Simulation summary

- amorphous HfO$_{2}$ surface at a coverage of 6.7 F atoms per nm², In atom (bonded to 3 C, and to O of the surface) of intact adsorbed InMe3, coverage 0.84 per nm²: r²SCAN on r²SCAN+rVV10 geometries (remark: one small patch, and a learned potential made the glass; the surface is metastable, as it has a lower form) Bader charge of In (ground state) 1.25 e, Bader charge of In (with the core hole, counting its charge) 1.61 e, adsorbate's gain of Bader electrons with the core hole (which overstates the charge transfer) 0.16
- clean (110) surface of InP, surface In atom (bonded to 3 P, and to O of the adsorbate; 0.4 Å below the adsorbate-free surface's top heavy atom) beside reacted H2O2 (split into O (on P) and H2O (on In)), coverage 0.68 per nm²: r²SCAN on r²SCAN+rVV10 geometries (remark: other products may be lower) Bader charge of In (ground state) 1.05 e, Bader charge of In (with the core hole, counting its charge) 1.22 e
- dimolybdenum nitride (#141), indium diffusing interstitially: r2SCAN meta-GGA Bader charge of In (at the transition state) 0.12 e, magnetic moment of In (at the transition state) 0 μB, relaxation volume (at the transition state) 27.6 Å³, shortest In-Mo distance (at the transition state) 2.39 Å, shortest In-N distance (at the transition state) 2.47 Å
- excess In atom in non-crystalline Zn$_{2}$SiO$_{4}$, charge +1, mean over cells' lowest sites: r2SCAN meta-GGA (remark: a learned potential made the glass) Bader charge of In 1.15 e, net spin moment 0.0 μB
- iridium monosilicide (#62), indium incorporated on the silicon sublattice: r2SCAN meta-GGA Bader charge of In 0.82 e, magnetic moment of In 0 μB, relaxation volume 8.4 Å³, shortest In-Ir distance 2.63 Å, shortest In-Si distance 2.79 Å
- niobium nitride (#187), indium diffusing interstitially: r2SCAN meta-GGA Bader charge of In (at the transition state) 0.76 e, magnetic moment of In (at the transition state) 0 μB, relaxation volume (at the transition state) 29.8 Å³, shortest In-N distance (at the transition state) 1.95 Å, shortest In-Nb distance (at the transition state) 2.34 Å
- wurtzite GaN (P63mc), F on N's site next to In on Ga's site, charge +2, atom: In with 3 N at 2.06 to 2.07 Å and 1 F at 2.27 Å, part of the defect: r2SCAN meta-GGA Bader charge of In (ground state) 1.57 e